{"formula": "BiSbTe2I2", "sg": "Pm", "xc": "r2SCAN+D3(BJ)", "computed bandgap energy [eV]": 1.2}
{"formula": "hexagonal Rb2AuCuTe2", "sg": "P-6m2, hexagonal", "xc": "hybrid DFT (HSE06)", "computed bandgap energy [eV]": 0.3}
{"formula": "rhombohedral Pt2NiAl3", "sg": "R3m, rhombohedral", "case": "biaxially strained by +0.5% in the (11-20) plane", "xc": "hybrid DFT (HSE06)", "computed bandgap energy [eV]": 0.0}
{"formula": "tetragonal Zr5Hg", "sg": "P4/mmm, tetragonal", "xc": "HISS", "computed bandgap energy [eV]": 0.0}
{"formula": "ZrMoGe4", "sg": "Cmmm", "xc": "HISS", "computed bandgap energy [eV]": 0.0}
{"formula": "tetragonal Cd2SnGeP4", "sg": "I-4, tetragonal", "xc": "hybrid DFT (HSE06)", "computed bandgap energy [eV]": 1.4}
{"formula": "trigonal MgAl2SnO6", "sg": "P-3m1, trigonal", "case": "using the MgGa2SnO6 cell parameters", "xc": "HSE06+D3(BJ)", "computed bandgap energy [eV]": 1.4}
{"formula": "monoclinic BaAgBiS3", "sg": "P21/m, monoclinic", "xc": "r2SCANh", "computed bandgap energy [eV]": 1.9}
{"formula": "monoclinic Pd3CuAg2O6", "sg": "P2/m, monoclinic", "case": "using the Pd3Ag2AuO6 cell parameters", "xc": "DFT-LDA", "computed bandgap energy [eV]": 0.0}
{"formula": "hexagonal FrLuTe2", "sg": "P63/mmc, hexagonal", "xc": "hybrid DFT (HSE06)", "computed bandgap energy [eV]": 2.1}
{"formula": "ZnSiN2", "sg": "R3m", "case": "-1.5% biaxial strain in the (10-10) plane, other dimensions held", "xc": "ωB97X", "computed bandgap energy [eV]": 7.3}
{"formula": "tetragonal Ba2GeO4", "sg": "I4/mmm, tetragonal", "xc": "evGW0@r2SCAN", "computed bandgap energy [eV]": 4.7}
{"formula": "MgZn6Se7", "sg": "R3m", "xc": "hybrid DFT (HSE06)", "computed bandgap energy [eV]": 2.5}
{"formula": "tetragonal AgCuAl2S4", "sg": "I-42m, tetragonal", "xc": "B1WC", "computed bandgap energy [eV]": 2.5}
{"formula": "cubic PbS", "sg": "F-43m, cubic", "xc": "DFT (r2SCAN)", "computed bandgap energy [eV]": 0.9, "expt.": "PbS (NaCl type, Fm-3m): band gap = 0.42 eV (300 K, direct)"}
{"formula": "cubic Na3TeF", "sg": "Pm-3m, cubic", "case": "at p = 4 GPa", "xc": "hybrid DFT (HSE06)", "computed bandgap energy [eV]": 3.7}